Simulation summary

Compound & Symmetry & Theory & Remark & Bulk modulus [GPa] \\
\hline
Sn$_2$SiGe$_4$C & Pm & PET-OMat-S (machine-learned potential) & - & 61 \\
ordered Hf$_{1.25}$Zr$_{0.75}$N & Cm & PET-OMAD-S (machine-learned potential) & - & 160 \\
In$_4$CuLiP$_2$S$_4$ & Pmn2$_1$ & PET-OMat-S (machine-learned potential) & - & 52 \\
MoNb & Fd-3m & DFT-PBEsol & - & 234 \\
Fe3InSn2 & Cmmm & DFT-r2SCAN & not the ground state & 91 \\
KC$_2$N$_5$H$_4$O$_6$ & P1 & SevenNet-l3i5+D3(BJ) (machine-learned potential) & doubtful: it relaxed to a cell whose proportions differ from the given one's by over 8% & 15 \\
PtSc$_6$Se$_2$ & P-62m & MACE-MPA-0 (machine-learned potential) & - & 81 \\
Ti5V3N2 & I4/mmm & PET-OMAD-S (machine-learned potential) & - & 189 \\
Cd$_5$MgS$_2$Se$_4$ & Cm & PET-OMAD-S (machine-learned potential) & - & 53 \\
ordered In$_{0.5}$Al$_{0.5}$Se & I4/mcm & SG4 & - & 36 \\
GaSc$_2$F$_9$ & P-3m1 & DFT-PBEsol & - & 104 \\
SnBe$_2$SiP$_4$ & I-4 & DFT-PBEsol & - & 87 \\
Mg2CdHgTe3Se & P1 & DFT-PBEsol & - & 41 \\
Sn$_2$Cu$_9$Mg & R-3m & DFT-PBEsol & - & 120 \\
Pb$_7$SnCu$_4$ & P-43m & PET-OMat-S (machine-learned potential) & - & 44 \\
CsIBr & Cm & PET-OMAD-S (machine-learned potential) & - & 9 \\
HfY$_5$N$_6$ & C2/m & PET-OMAD-S (machine-learned potential) & - & 193 \\
NdLa$_3$Te$_4$Cl$_4$ & I4mm & PET-OMat-S (machine-learned potential) & - & 55 \\
Pt$_3$Mg & Cmmm & PET-OMat-S (machine-learned potential) & - & 178 \\
Mg5PdIn2 & I4/mmm & DFT-r2SCAN & - & 59 \\
Ti$_4$Zr$_2$NbHfAs$_4$ & Amm2 & DFT-PBEsol & - & 157 \\
Ti3V3Pt2 & R32 & HSE03 & - & 209 \\
RuCoNi & I4mm & MACE-MPA-0 (machine-learned potential) & - & 227 \\
Ca4Mg5Sc & P4/mmm & DFT-PBEsol & - & 30 \\
AgScCaSrTe$_4$ & P2/m & PET-OMAD-S (machine-learned potential) & - & 45 \\
In$_2$Cs$_2$As$_2$O & C2/m & MACE-MPA-0 (machine-learned potential) & - & 24 \\
AuIrY$_2$C & P4/mmm & DFT-HSE06 & - & 130 \\
Al$_3$Ni$_2$Ru$_3$Ti$_2$ & C2/m & DFT-PBEsol & - & 205 \\
GaAl$_4$Pt & P4/mmm & DFT-PBEsol & - & 102 \\
NiRb$_2$Cl$_5$ & I4mm & PET-OMat-S (machine-learned potential) & - & 11 \\
ordered ZrS$_{0.5}$Se$_{1.5}$ & Pmn2$_1$ & PET-MAD-S 1.6+D3(BJ) (machine-learned potential) & - & 36 \\
Ag4SiSe4 & Cm & DFT-PBEsol & - & 53 \\